[HSE06] N on O's site near the interface of amorphous Al2O3 on amorphous InGaZnO4, 2.5 Å into the amorphous InGaZnO4 from interface 1 (remark: one site in one model; the glass itself may hold the carrier; includes a wider rearrangement of the stack; its depth differs with its charge; this method missed its lab check): thermodynamic charge-state transition energy (+3/+1) measured from the valence band top of amorphous InGaZnO4 = 1.77 eV
[HISS] near-interfacial O_i defect in an a-SiO2/a-InGaZnO4 stack, 2.9 Å into the amorphous InGaZnO4 from interface 2, bonded to 2 O + 1 Zn at charge +2, bonded to 1 In + 1 Si + 2 Zn at charge -2 (remark: one site in one model; a metastable level in HSE06; includes a wider rearrangement of the stack; not converged with the cell's size; an unsure charge correction; its depth differs with its charge; the same calculation in HSE06 missed its lab check): thermodynamic charge-state transition energy (-1/-2) measured from the valence band top of amorphous InGaZnO4 = 1.95 eV